Calculated properties

Within HSE06, a vanadium atom occupying a boron lattice site in c-BN (charge +1, spin 1/2, about D2d symmetry, nucleus: B with 4 N at 1.56 to 1.57 Å, 3.62 Å from the atom with the most spin, mean of 4 alike) (remark: in a test radical the isotropic part was over 25% off the all-electron value) is found to have an a_iso(¹¹B) of 0.19 MHz and a ¹¹B anisotropic hyperfine constant b (A∥ = a + 2b) of 0.60 MHz.